bare Rh(111) surface, C atom (bonded to O and Co, and to Rh of the surface; one of 3 alike) of intact adsorbed Co(CO)3(NO), at a coverage of 1.01/nm²
functional: r²SCAN ΔSCF on r²SCAN+rVV10 geometries
remark: its lab check passed, but had no case like this; at best metastable, as a reacted form is lower
core-level C 1s binding energy (from the Fermi level, calibrated to one measured line): 285.79 eV

aminated monoclinic HfO2(001), with 3.8 bridging NH2 and 3.8 bridging OH per nm², band of the bend of NH bonded to two Hf and Si (mixed with the Si-N stretch of NH bonded to two Hf and Si; rock of CH3 bonded to Si; the lower in wavenumber of 2 such; 2 modes per cell) at the reacting site after the step N-H* + SiMe3(NMe2) → N-SiMe3* + HNMe2, 1.1 nm² cell
functional: r²SCAN+rVV10
remark: not checked against measurements; the product may have lower forms
infrared intensity (per cell, field normal to the surface): 13 km/mol

fluorinated α-Al2O3(0001), with 10.2 F per nm², ligand transfer F* + SiHCl(CH3)2 → H* + SiFCl(CH3)2, which hands H to a top Al atom (originally bonded to 2 O and 2 F), 1.37 nm² cell
functional: HSE06-D3(BJ)//r²SCAN+rVV10
remark: r2SCAN+rVV10 missed its lab check on barriers; the starting site has a lower form
activation barrier (from the adsorbed state): 0.73 eV
transition-state energy (relative to the separated reactants): 0.18 eV
reverse barrier (from the adsorbed products): 0.50 eV

amorphous indium gallium zinc oxide with an atomic ratio of In:Ga:Zn = 2:3:1, O atom (bonded to 2 In and 1 Ga at 1.84 to 2.20 Å), quenched structure 5, no defects
functional: r2SCAN
remark: such values missed their lab check; a learned potential made the glass
quadrupole coupling C_Q of ¹⁷O: 5.16 MHz
field-gradient asymmetry η: 0.14

CHNH(ads) → CNH(ads) + H(ads) on the Pt(111) surface
functional: r²SCAN+rVV10//rev-vdW-DF2
remark: not checked against measurements
reaction energy (each species adsorbed separately): 0.01 eV

antipolar o-Hf₀.₅Zr₀.₅O₂ (Pbca) with 6.25% Lu cation substitution compensated by 1.56% vacancies on the O sublattice, lattice-matched to the polar phase's (111) plane under -2% biaxial strain, own minimum-energy orientation, cation disorder from a single Hf₁₅Zr₁₅Lu₂O₆₃ SQS
functional: LDA
remark: not checked against measurements
energy relative to the polar Pca21 film: -13.8 meV per formula unit

amorphous indium gallium zinc oxide with an atomic ratio of In:Ga:Zn = 10:1:1, In atom (bonded to 6 O; 3.86 Å from the defect) at interstitial H (charge +1; as a hydroxyl; nearest metals Zn at 2.5 Å, In at 2.8 Å, In at 2.9 Å, In at 2.9 Å and In at 3.0 Å)
functional: r2SCAN
remark: not checked against measurements; a learned potential made the glass; without the cell's charged background, about 0.2 eV higher per unit of positive charge; with the core hole its sign may differ
initial-state In 1s binding-energy shift (relative to its element's mean in the defect-free film): -0.25 eV
initial-state In 1s binding-energy shift (relative to the same atom without the defect): 0.04 eV

amorphous In-Ga-O with In:Ga = 1:5, O atom (neighbours Ga at 1.83 Å (which has 4 O), Ga at 1.86 Å (4 O), In at 2.27 Å (5 O); 3.31 Å from the defect) at an O vacancy (charge 0; the missing O was bonded to 3 Ga; nearest metals Ga at 1.7 Å, Ga at 2.2 Å, Ga at 2.2 Å, Ga at 3.4 Å and Ga at 3.5 Å), broadening = 1 eV, energy calibrated to expt. ZnO peak
functional: r²SCAN with a full core hole
remark: such values missed their lab check; a learned potential made the glass; includes a lasting rearrangement of the glass
onset of the O K-edge absorption (where the cross-section reaches 0.25 Mb): 532.44 eV
centroid of the O K-edge absorption (over 528 to 548 eV): 538.60 eV
peak energy of the O K-edge absorption (1st of 4 peaks): 534.1 eV
peak energy of the O K-edge absorption (2nd of 4 peaks): 536.4 eV
peak energy of the O K-edge absorption (3rd of 4 peaks): 540.0 eV
peak energy of the O K-edge absorption (4th of 4 peaks): 545.0 eV

gas-phase reaction Cu(iPr-amd) + O → Cu(CH₃CH(CH₃)NC(CH₃)NC(CH₃)CH₃) + OH, iPr-amd: N,N'-diisopropylacetamidinate
functional: r²SCAN-D4//ωB97X-D3(BJ)
remark: the same calculation in ωB97M-V missed its lab check on activation energies; the saddle lies below the separated products
activation enthalpy at 298 K (from separated reactants, triplet path): -257.6 kJ/mol

solution equilibrium [Si(C₃H₂O₄)(OH)₄]^2- + C₃H₄O₄ <=> [Si(C₃H₂O₄)₂(OH)₂]^2- + 2 H₂O with water as the solvent, ligand, in any protonation state: malonate
functional: ωB97M-V/SMD//B3LYP-D4 with 12 explicit outer waters
remark: not checked against measurements, and ωB97M-V/SMD's mean absolute error on binding constants is 2.5 log units; a species often fell apart among outer waters
log10 of the equilibrium constant at 25 °C: 7.8
standard Gibbs energy of reaction at 25 °C: -44.7 kJ/mol

gaseous AsH2(CF3), name: (trifluoromethyl)arsine
functional: binary-encounter-Bethe (BEB) theory on G0W0 levels//ωB97X-D3(BJ)
remark: not checked against measurements
total electron-impact ionization cross section at 12 eV: 0.129 Å²
total electron-impact ionization cross section at 15 eV: 0.719 Å²
total electron-impact ionization cross section at 20 eV: 2.28 Å²
total electron-impact ionization cross section at 30 eV: 5.21 Å²
total electron-impact ionization cross section at 50 eV: 8.00 Å²
total electron-impact ionization cross section at 70 eV: 8.94 Å²

clean gold (111) surface, ordered monolayer of the phosphonic acid C2H7O3P (R-PO(OH)2 → RPO3H* + ½ H2, R = ethyl), 3.92 molecules/nm², 2 per cell
functional: BEEF-vdW on rev-vdW-DF2 geometries
remark: not checked against measurements; without the herringbone reconstruction
reaction energy per molecule (from the uncoated surface and the gas, negative if favourable): -0.06 eV
work function of the uncoated surface: 5.39 eV

SiH2I2 adsorbed on Si0.5Ge0.5(100), with OH on each dimer's Si and H on its Ge, on alternate sides of the row, coverage 0.82 per nm², intact
functional: rev-vdW-DF2//r²SCAN+rVV10
remark: not checked against measurements; one random arrangement of the alloy; at best metastable, as a reacted form is lower in r2SCAN+rVV10
adsorption energy (negative if bound): -0.52 eV

O-doped Si₃Ge (P-4m2, 6.25% of Ge sites substituted, 7.5×10²⁰ cm⁻³), ordered alloy, periodic array of neutral dopants, at the undoped r2SCAN lattice, site symmetry mm2, no spin-orbit coupling
functional: r2SCAN
remark: not checked against measurements
shift on doping of the lowest level into which the conduction band edge splits: -1.531 eV
spectral weight of the lowest level into which the conduction band edge splits: 8 %
shift on doping of the second-lowest level into which the conduction band edge splits: 0.218 eV
spectral weight of the second-lowest level into which the conduction band edge splits: 83 %

4H-SiC (space group P6₃mc, no. 186), Si-site Sc next to H in an interstitial position, cubic-like Si lattice site (k), N↑ − N↓ = 1 at charge -1 and 0 at charge -2 (moments in μB), local-minimum but not lowest-energy structure at charge -1
functional: DD-r²SCAN
remark: one charge is never the lowest (negative U)
transition level above valence band (-1/-2): 1.45 eV
transition level below conduction band (-1/-2): 2.06 eV

pristine Ni(111) surface, etch step Cl2(g) → 2 Cl (each on 3 Ni) (Cl2 breaking its Cl-Cl bond), 0.83 nm² surface cell
functional: r²SCAN+rVV10
remark: not checked against measurements
reaction energy (from the separated reactants to the product): -5.24 eV

bixbyite Y₂O₃, O-site F next to Y-site Si, charge +2, C1 symmetry, local vibrational mode: the 4th highest of 4
functional: r2SCAN
remark: its lab check passed, but had no case like this
isotope shift of the harmonic wavenumber (³⁰Si in place of ²⁸Si at the defect's Si): -3.2 cm-1

MgO, Zn in an interstitial position, neutral defects at 1e20 cm⁻³
functional: r²SCAN + T-matrix and Boltzmann transport
remark: this method missed its lab check
lattice thermal conductivity at 200 K: 39.0 W/(m K)
lattice thermal conductivity at 400 K: 23.9 W/(m K)
lattice thermal conductivity at 600 K: 17.1 W/(m K)

bare tetragonal SrTiO3(001), SrO-ended, ordered monolayer of the phosphonic acid C4H11O3P (R-PO(OH)2 → RPO3H* + H*, R = butyl, H* on a surface anion), 3.3 molecules/nm², 1 per cell
functional: BEEF-vdW on rev-vdW-DF2 geometries
remark: not checked against measurements; protons moved, so the layer isn't quite the equation's product
reaction energy per molecule (from the uncoated surface and the gas, negative if favourable): -2.66 eV

α-cristobalite SiO2(101) with 2.4 OSiMe3 and 2.4 OH per nm², surface Si atom (bonded to O and 2 C; 1.4 Å below the adsorbate-free surface's top heavy atom) beside reacted atomic H (turned into CH4 (with CH3 from the slab, with no bond to the surface)), coverage 0.61 per nm²
functional: r²SCAN+rVV10
remark: one of several forms of this termination; other products may be lower
bond length Si-O: 1.66 Å
bond length Si-C: 1.87 Å

C segregated to the coincidence interface between Cu(111) and W(110), interfacial solute density of one atom per 1.11 nm², 10:8 surface cells in coincidence at 5.3°, tungsten layer strained by -0.3% and -2.3%
functional: PBEsol
remark: the same calculation in r2SCAN missed its lab check; an idealized interface, with no sites tried inside the W; the conductor would break within itself first
Rice-Wang change in the work of separation per solute atom (negative if embrittling) (solute on the W fracture surface): -0.88 eV

amorphous indium gallium zinc oxide with an atomic ratio of In:Ga:Zn = 1:4:1, Ga atom (with a share of the trapped electrons; neighbours O at 1.89, 1.91 and 1.98 Å; nearest metal Ga at 2.52 Å; 1.63 Å from the defect) at an O vacancy (charge 0; the missing O was bonded to 2 Ga and 1 Zn; nearest metals Ga at 1.5 Å, Ga at 1.6 Å, Zn at 2.7 Å, Ga at 3.0 Å and Ga at 3.5 Å)
functional: LAK ΔSCF on r²SCAN geometries
remark: not checked against measurements; a learned potential made the glass
core-level Ga 2p binding-energy shift (relative to its element's mean in the defect-free film): -0.32 eV

Ge, Al substitutional next to a N substitutional, net spin moment: 1 μB for charge -1, 0 μB for charge -2
functional: DD-r²SCAN + one-dimensional multiphonon theory with HSE06 coupling
remark: one charge is never the lowest (negative U); the carrier changes its orbital on the way; such values missed their lab check badly, and real capture can be far faster
direct multiphonon capture cross-section at 300 K (electron capture at charge -1): 5.2e-15 cm²

gaseous CHF2CF2, name: 1,1,2,2-tetrafluoroethyl radical
functional: binary-encounter-Bethe (BEB) theory on G0W0 levels//ωB97X-D3(BJ)
remark: this method missed its lab check
peak total electron-impact ionization cross section: 8.16 Å²

Si-N bond breaking in silicon nitride (modeled by the cluster Si(NHSiH₃)(NH₂)₂-NHSiH₃) by an aqueous etchant of HF plus H₃PO₄, associative reaction path, 1 M etchant as a preformed complex, 3 added explicit waters
functional: ωB97M-V/SMD//B3LYP-D4
remark: this method missed its lab check
Gibbs energy of the reactant complex relative to the separated reactants (25 °C): -2.8 kJ/mol
Gibbs energy of the first transition state relative to the separated reactants (Si-F forms, 25 °C): 7.0 kJ/mol
Gibbs energy of the first intermediate relative to the separated reactants (adduct, 25 °C): -74.8 kJ/mol
Gibbs energy of the second transition state relative to the separated reactants (Si-O forms, 25 °C): -44.3 kJ/mol
Gibbs energy of the second intermediate relative to the separated reactants (adduct, 25 °C): -56.5 kJ/mol
Gibbs energy of the third transition state relative to the separated reactants (2 H transfers, 25 °C): -45.3 kJ/mol

hydroxylated rutile SnO2(110), with 4.7 terminal OH and 4.7 bridging OH per nm², reaction O-H* + TiCl4 → O-TiCl3* + HCl (first ligand exchange), 1.29 nm² cell
functional: RPBE//r²SCAN+rVV10
remark: not checked against measurements; sensitive to the slab's thickness
adsorption energy before reaction (negative if bound): 0.53 eV
reaction energy (from the separated reactants to the separated products): 0.38 eV
reaction energy (from the separated reactants to the adsorbed products, before desorption): 0.69 eV

orthorhombic CaNiIn₄ (space group Cmcm, no. 63)
functional: TASK
remark: not checked against measurements
Fermi surface area summed over both spins: 18.8 Å⁻²
mean Fermi velocity: 9.22 ×10⁵ m/s
density of states at the Fermi level: 0.307 states/(eV atom)

[Al(C₈H₄O₄)(H₂O)₄]⁺ in aqueous solution, octahedral, singlet, ligand bound by 2 carboxyl O; ligand, in any protonation state: phthalate
functional: ωB97M-V/SMD//B3LYP-D4 with no outer waters
HOMO energy: -9.537 eV
LUMO energy (may be a diffuse state): 0.421 eV
continuum solvation energy: -492.1 kJ/mol
dipole moment (about the center of mass): 24.92 D

a free-standing (110) film of 10 cation layers cut from zinc blende (F-43m) ZnO, indexed on a 4.5 × 4.5 × 4.5 Å cell, 2×2 cell, with 3 HF taken up on each face per 58 Å² cell
functional: r²SCAN+rVV10
remark: not checked against measurements
change from the bulk in the spacing between cation layers 1 and 2 (counted from the surface, mean of both faces): 9.1 %
change from the bulk in the spacing between cation layers 2 and 3 (counted from the surface, mean of both faces): -3.4 %
change from the bulk in the spacing between cation layers 3 and 4 (counted from the surface, mean of both faces): 1.3 %
change from the bulk in the spacing between cation layers 4 and 5 (counted from the surface, mean of both faces): -0.9 %
change from the bulk in the spacing between cation layers 5 and 6 (counted from the surface, mean of both faces): 0.7 %

oxygen vacancy with incorporated hydrogen near the interface between amorphous La₂O₃ and the amorphous SiO₂ beneath it, within non-crystalline La₂O₃, 2.4 Å from interface no. 1
functional: r2SCAN
remark: one site in one model; a lower structure may be missing; the passivant doesn't stay bonded at the defect; an unsure charge correction; its depth differs with its charge; includes a wider rearrangement of the stack; not checked against measurements
binding energy (positive if bound) relative to interstitial H 5.5 Å into the amorphous La2O3 (Fermi level at mid-gap of amorphous La2O3): 0.16 eV

the reaction Ru(dmbd)(CO)3* → Ru(CO)3* + dmbd* on Al-terminated RuAl(100) precovered with 4.3 C2H5 per nm², 1.61 nm² cell, dmbd: 2,3-dimethylbutadiene
functional: rev-vdW-DF2
remark: this method missed its lab check on clean surfaces' barriers; a lower path may have been missed; DFT didn't follow the whole path
activation barrier from the adsorbed reactant: 1.59 eV
energy of the transition state relative to the gas-phase reactant: 1.03 eV

amorphous gallium zinc oxide (2:1 Ga:Zn) with one O replaced by N, O site originally coordinated by two Ga at 1.80 and 1.84 Å and one Zn at 2.13 Å
functional: HSE06 (relaxed in HSE06)
remark: a learned potential made the glass; not checked against measurements, and a related check on crystals missed; one site in one model; includes a lasting rearrangement of the glass
transition level below conduction band (+1/0): 1.39 eV
transition level below conduction band (0/-1): 1.36 eV
transition level above valence band (+1/0): 1.44 eV
transition level above valence band (0/-1): 1.47 eV